Simulation summary

Q: What does r2SCAN give for an ultrathin sheet of W₂SnMoS₆Se₂?
A: The density of states within about 0.4 eV of the Fermi level is 0.348 states/eV per atom.

Measurements on Co (Fm-3m) find a saturation moment per atom of 1.7 μB (fcc, approximate value).
Task: estimate the PBEsol result for Co (space group Fm3̄m, no. 225).
Answer: net moment 1.61 μB/atom

Q: What does PBEsol give for Na₂CuF₄ (010) (space group P2₁/c, no. 14) (13.8 Å film)?
A: The ionization energy is 5.29 eV.

Q: What does PBEsol give for FeNiP (space group P-62m)?
A: The lattice constant a is 5.704 Å and the lattice constant c is 3.366 Å.

Q: What does PET-OMAD-S (machine-learned potential) give for RuCuAl₄ (space group P4/mmm, no. 123)?
A: The shear modulus (Hill average) is 38.73 GPa, the Young's modulus (Hill average) is 103.4 GPa, the elastic constant C11 is 152.1 GPa, the elastic constant C12 is 78.19 GPa, the elastic constant C13 is 81.98 GPa and the elastic constant C33 is 150.0 GPa.

Q: What does r2SCAN give for a Co substitutional on Ni (site 2 of 3) in Ni₃PtSi₄ (space group Pm, no. 6) (1 in 12)?
A: The lattice constant a is 5.213 Å, the lattice constant b is 3.409 Å, the lattice constant c is 5.710 Å, the mean distance from the doped site to its 10 nearest neighbours is 2.467 Å and the change in volume per atom is -0.299 %.

Q: What does PBE0@PBE give for MgZnO₂ (100) (space group Pmn2₁, no. 31) (9.9 Å film)?
A: The ionization energy is 7.64 eV.

Q: What does PBE+D3(BJ) give for In4Te2SeS (space group Pm)?
A: The mean distance from Se to its 3 nearest neighbours is 2.670 Å and the mean distance from Te to its 3 nearest neighbours is 2.838 Å.

Task: estimate the PBE result for CaSO₄ (110) (space group F4̄3m, no. 216) (9.0 Å film) (remark: doubtful: it includes the strain energy of another functional's geometry).
Answer: surface energy 0.38 J/m2

Measurements on ZrSi2 (Cmcm) find a work function of 3.8 eV (298 K).
Task: estimate the r2SCAN result for the (110) surface of ZrSi2 (space group Fddd) (11.0 Å film).
Answer: work function 3.75 eV

Q: What does PBEsol give for Ga substituting for Ge in GeSi2N4 (space group P21/m) (1 in 4)?
A: The substitution energy is 1.01 eV.

Experimentally, PbS (Fm-3m) has an electron affinity of 4.6 eV (300 K).
Q: What does HSE06@PBE give for rock-salt PbS (110) (16.7 Å film)?
A: The electron affinity is 3.49 eV.